crystal  case  theory  remark  theoretical gap of the cell at Γ (at the transition state) [eV]
Si28B6P4O75 glass (a borophosphosilicate with Si, B and P in the atomic proportions 14:3:2)  reaction B-O + H2 → B-H + H-O of one molecule with one B-O bond, attack on B with 3 O ligands, at one bond of length 1.35 Å selected for a low TS, leaving O attached to 1 B and 1 Si at 134° relative to the bond  PBE0-D3(BJ) on r²SCAN+rVV10 geometries  the glass is a bond-switching model; the highest of 2 saddles; the attacked bond doesn't fully break  7.57